First-principles data

* a bilayer of α-In2Se3 (fourfold side down) on α-In2Se3 (fourfold side up) in AcBbA BcCaB stacking, at -1% biaxial strain, sites lettered from the bottom, anions in capitals: rev-vdW-DF2 with spin-orbit coupling (remark: not checked against measurements; a layer's own planes slip at some shifts, so it may keep its form only by symmetry) valence band edge Ev at the zone centre relative to the vacuum above the top surface -6.342 eV, proportion of the valence-band-edge state localised in layer 1 from the bottom 0.00 %, proportion of the valence-band-edge state localised in layer 2 from the bottom 100 %, Γ-valley conduction band edge Ec relative to the vacuum level on the upper side -5.931 eV, layer-projected weight of the conduction band minimum (CBM) on layer 1 from the bottom 49 %, layer-projected weight of the conduction band minimum (CBM) on layer 2 from the bottom 51 %
* 2D heterojunction of monolayer MoSe₂ and polar α-In₂Se₃-structured monolayer Ga₂Se₃, 2×2 top layer, 30° interlayer rotation, √3×√3 polar bottom layer strained to fit, its intrinsic dipole pointing to MoSe₂ above its fourfold side: rev-vdW-DF2 with spin-orbit coupling (remark: not checked against measurements) valence band maximum relative to the vacuum above (at 0.44 of the way from Γ to K in the supercell's folded zone) -5.126 eV, proportion of the valence-band-edge state localised in layer 1 from the bottom 100 %, proportion of the valence-band-edge state localised in layer 2 from the bottom 0.00 %, conduction band minimum relative to the vacuum above (at 0.25 of the way from M to K in the supercell's folded zone) -4.115 eV, layer-projected weight of the conduction band minimum (CBM) on layer 1 from the bottom 82 %, layer-projected weight of the conduction band minimum (CBM) on layer 2 from the bottom 18 %
* 4L-MoSe₂ (AbA CaC AcA CbC), atomic planes listed from the bottom, A/B/C for anions and a/b/c for cations: optB86b-vdW (remark: not checked against measurements) valence-band maximum (VBM) vs. vacuum above the slab -5.250 eV, E_CBM − E_vac (top side) -4.287 eV
* one-monolayer-thick NbOI₂ nanosheet adopting the NbOI₂ structure type, at -2% strain along the metal-oxygen chain axis with the other axis held, relaxed from a polar start: r2SCAN meta-GGA (remark: not checked against measurements; it has no polar well) valence-band maximum (VBM) vs. vacuum above the slab -5.491 eV, E_CBM − E_vac (top side) -4.533 eV
* a parallel bilayer of BN in Ab Bc stacking, under a vertical pressure of 4 GPa, sites lettered from the bottom, anions in capitals: optB86b-vdW (remark: not checked against measurements) valence-band maximum (VBM) vs. vacuum above the slab -5.802 eV, E_CBM − E_vac (top side) -1.438 eV
* 5-layer stack of WS2 in AbA BcB CbC AcA CaC stacking, atomic planes listed from the bottom, A/B/C for anions and a/b/c for cations: DFT-LDA (remark: not checked against measurements) valence-band maximum (VBM) vs. vacuum above the slab -5.231 eV, E_CBM − E_vac (top side) -4.296 eV
* monolayer H-MoTe2 on a polar monolayer of CuInP2S6, √3×√3 on 1×1 cells, rotated by 30°, the polar layer strained to fit, the polar layer's dipole towards H-MoTe2, which lies on its side with the Cu: rev-vdW-DF2 (remark: not checked against measurements) valence-band maximum (VBM) vs. vacuum above the slab -5.094 eV, E_CBM − E_vac (top side) -4.141 eV
* single layer of SnS-type GeSe, subjected to -2% biaxial strain, after structural optimization of a polar input geometry: r2SCAN meta-GGA (remark: not checked against measurements) valence-band maximum (VBM) vs. vacuum above the slab -4.888 eV, E_CBM − E_vac (top side) -3.414 eV
* 3-layer stack of InSe in AbbA CaaC AccA stacking, atomic planes listed from the bottom, A/B/C for anions and a/b/c for cations: optB86b-vdW (remark: not checked against measurements) valence-band maximum (VBM) vs. vacuum above the slab -5.690 eV, E_CBM − E_vac (top side) -4.874 eV
* a 5-layer stack of MoS2 in AbA CaC AbA CaC AbA stacking, sites lettered from the bottom, anions in capitals: rev-vdW-DF2 (remark: not checked against measurements) valence-band maximum (VBM) vs. vacuum above the slab -5.555 eV, E_CBM − E_vac (top side) -4.606 eV
* In₂S₃ monolayer (α-In₂Se₃ prototype), biaxially strained by -1%, initialized in a polar state and then relaxed, six-coordinate metal layer above the four-coordinate one: r2SCAN meta-GGA (remark: not checked against measurements; another form is lower than the polar one) valence-band maximum (VBM) vs. vacuum above the slab -7.365 eV, E_CBM − E_vac (top side) -5.711 eV
* bilayer of WSSe (Se-W-S from the bottom) on MoSSe (S-Mo-Se from the bottom) in AbA CbC stacking, site letters run upward, cations lowercase and anions uppercase, layers constrained to equal in-plane lattice constants: HSE06 on r2SCAN+rVV10 geometries (remark: not checked against measurements) valence band edge Ev at the zone centre relative to the vacuum above the top surface -6.149 eV, proportion of the valence-band-edge state localised in layer 1 from the bottom 28 %, proportion of the valence-band-edge state localised in layer 2 from the bottom 72 %, conduction band minimum at K relative to the top vacuum level -4.358 eV, layer-projected weight of the conduction band minimum (CBM) on layer 1 from the bottom 100 %, layer-projected weight of the conduction band minimum (CBM) on layer 2 from the bottom 0.00 %
* monolayer SnSe₂ on monolayer HfSe₂ in antiparallel AbC AcB stacking, site letters run upward, cations lowercase and anions uppercase, layers constrained to equal in-plane lattice constants: r2SCAN+rVV10 (remark: not checked against measurements) valence band edge Ev at the zone centre relative to the vacuum above the top surface -5.974 eV, proportion of the valence-band-edge state localised in layer 1 from the bottom 99 %, proportion of the valence-band-edge state localised in layer 2 from the bottom 1 %, CBM energy at the M point referenced to the top-surface vacuum level -5.202 eV, layer-projected weight of the conduction band minimum (CBM) on layer 1 from the bottom 2 %, layer-projected weight of the conduction band minimum (CBM) on layer 2 from the bottom 98 %
* an antiparallel bilayer of SnSe2 in AbC AcB stacking, under a vertical pressure of 4 GPa, sites lettered from the bottom, anions in capitals: r2SCAN+rVV10 (remark: not checked against measurements) valence band maximum with respect to the top-side vacuum level, at 0.39 of the Γ→K distance -6.190 eV, proportion of the valence-band-edge state localised in layer 1 from the bottom 51 %, proportion of the valence-band-edge state localised in layer 2 from the bottom 49 %, CBM energy at the M point referenced to the top-surface vacuum level -5.290 eV, layer-projected weight of the conduction band minimum (CBM) on layer 1 from the bottom 30 %, layer-projected weight of the conduction band minimum (CBM) on layer 2 from the bottom 70 %
* bilayer of GaSe-type In2SSe (Se-In-In-S from the bottom) on InSe in AbbA CaaC stacking, site letters run upward, cations lowercase and anions uppercase, layers constrained to equal in-plane lattice constants: rev-vdW-DF2 (remark: not checked against measurements) valence-band maximum (VBM) vs. vacuum above the slab -6.113 eV, E_CBM − E_vac (top side) -5.110 eV
* stack of α-In2Se3-type Ga2Se3 (fourfold side down), α-In2Se3-type Ga2Se3 (fourfold side down) and α-In2Se3-type Ga2Se3 (fourfold side up) (bottom to top) in AbBcA BaAcB AcBbA stacking, atomic planes listed from the bottom, A/B/C for anions and a/b/c for cations: DFT-LDA (remark: not checked against measurements; rough, as the gap is nearly or fully closed) valence-band maximum (VBM) vs. vacuum above the slab -4.906 eV, E_CBM − E_vac (top side) -4.842 eV